DFT results

r2SCAN gives MgHf4In5 in P4/mmm a cell parameter a of 3.108 angstrom, a c-axis lattice parameter of 22.28 angstrom, a crystal density of 10.12 g/cm^3, an average distance from each atom to its closest neighbor of 3.107 angstrom and a smallest interatomic separation of 3.104 angstrom. HSE06 predicts that the (111) facet of nickel nitride Ni8N in Fm-3m, #225 (thickness t = 12.3 Å) has a highest spin moment of any atom of 0.981 μB. SCAN+rVV10 predicts that a Ru_i[0] center in yttrium ruthenium silicide YRuSi in P4/nmm, #129 (pure-element reservoirs, 24-atom supercell) (remark: doubtful: it includes the strain energy of another functional's geometry) has an E_form of 1.4 eV. PET-MAD-S 1.6 (machine-learned potential) predicts that the strontium lead fluoride SrPb2F6 in Immm, #71 has a formation energy from the elements of -3.2 eV atom⁻¹. As measured, TiO2 (anatase, I41/amd) has an electron affinity of 4.2 eV. HSE06 gives the (101) surface of anatase TiO2 in I41/amd (7.0 Å film) an electron affinity (EA) of 4.2 eV. HSE06 predicts that ordered Ga0.5Al0.5P0.25Sb0.75 in Pmm2, #25 has an atomic volume of 27 A^3/atom. HISS+SOC predicts that Nb10CuRh intermetallic in C2/m, #12 has a calculated band gap of 0.0 eV. r2SCAN+rVV10 predicts that a V_N[0] center (site 1 of 3) in Al1 As1 B3 N3 in Pm, #6 (pure-element reservoirs, 32-atom supercell) has an E_form of 3.2 eV. PET-OMat-S (machine-learned potential) gives the (100) facet of Fe4Co4Ni5 intermetallic in I4/m, #87 (thickness t = 8.9 Å) a surface energy of 2.6 J/m^2. PBEsol+DMFT predicts that a F_N center (site 4 of 4) in molybdenum chromium nitride Mo7CrN8 in P3m1, #156 (12.5% F doping) has a largest persistent d-electron local moment in the paramagnet of 0.529 μB and an instantaneous d-shell moment (maximum over sites) of 1.953 μB. vdW-DF-C09 predicts that a V_Zn[0] center (4-fold site) in zinc titanium oxide Zn2TiO4 in Imma, #74 (supercell of 28 atoms) (remark: doubtful: the moment doesn't fit the electron count, so bands are partly filled on this k-mesh) has a net spin magnetization integrated over the cell of 1.243 μB and a highest spin moment of any atom of 0.127 μB. PBEsol gives a neutral Cs interstitial in Cs2IrPdO6 in P-3m1 (30-atom cell, from the pure elements) (remark: not the ground state; doubtful: the cell isn't fully relaxed) an E_form of -0.1 eV. r2SCAN gives the (10-10) facet of Sr2RhGa6 intermetallic in P-3m1, #164 (thickness t = 15.6 Å) a mean density of states in a window of roughly ±0.2 eV centred on EF of 0.412 states/eV per atom. PBEsol predicts that the (100) facet of tungsten boride W2B3 in Imm2, #44 (thickness t = 6.1 Å) has a surface energy of 3.7 J/m^2. HSE06 gives the (001) facet of titanium tantalum germanide TiTaGe in I4/mmm, #139 (thickness t = 14.1 Å) a mean density of states in a window of roughly ±0.2 eV centred on EF of 0.372 states/eV per atom. PBEsol gives the cerium yttrium sulfide CeY3S6 in P2_1/m, #11 (remark: doubtful: differences from other cells or methods may come from unequal k-meshes, smearings or other settings) a near-EF spin polarization of 75.51 %. HSE06 predicts that the (10-11) facet of Nb3W2Mo2 intermetallic in R-3m, #166 (thickness t = 3.8 Å) has a workfunction of 4.0 eV. mBEEF predicts that the (10-11) facet of Ta5Nb2Ni6 intermetallic in R-3m, #166 (thickness t = 12.5 Å) (remark: doubtful: it includes the strain energy of another functional's geometry) has a surface energy of 2.7 J/m^2. r2SCAN predicts that a B_Si center in Bi4 O12 Si3 in I-43d, #220 (substituted fraction x = 1/6) has an energy of substitution of 4.2 eV. HSE06 predicts that a F_O center in lithium lanthanum iron oxide LiLa2FeO6 in R-3, #148 (substituted fraction x = 1/24) (remark: not the ground state; doubtful) has a calculated largest spacing between adjacent energy levels near the Fermi level of 1.818 eV. SevenNet-0 (machine-learned potential) gives Pr2Ag2O5 in C2/m an atomic volume of 15 A^3/atom. r2SCAN predicts that a Sb_Ge center (site 2 of 4) in Ge3 Si2 Sn1 in P-4m2, #115 (substituted fraction x = 1/12) has a cell parameter a of 4.089 angstrom, a c-axis lattice parameter of 17.34 angstrom, an average of the 4 shortest interatomic distances from the doping site of 2.616 angstrom and a volumetric strain based on volume per atom of 2.404 %. r2SCAN predicts that a N_i[0] center in Mg3Y3IrPt2 intermetallic in P31m, #157 (supercell of 27 atoms) has a mean density of states in a window of roughly ±0.4 eV centred on EF of 0.537 states/eV per atom. mBJ predicts that ordered PbSe0.375S0.375Te0.25 in F222, #22 (remark: doubtful) has a harmonic mean of the directional hole effective masses of 0.142 m_e.